With HSE06 (on a learned potential's structures, which DFT didn't relax again where its forces were small, with any size correction from that potential's own relaxations, and in HSE06's lattice), we obtain for GaIn<sub>3</sub>O<sub>6</sub> (R-3, No. 148) a migration barrier for interstitial Cu along the easiest path, by HSE06 of 0.774 eV.
With r2SCANh, we obtain for Be<sub>8</sub>Cd<sub>8</sub>Si<sub>16</sub>BiAs<sub>31</sub> (P1, No. 1) a volume of 21.5 Å³/atom.
With r2SCAN+rVV10, we obtain for a NiAs-type NbS(10-12) slab a surface energy of 1.11 J/m2.
With r2SCAN+rVV10, we obtain for an AlYO<sub>3</sub>(121) slab (Pnma, No. 62) an ionization energy of 6.70 eV.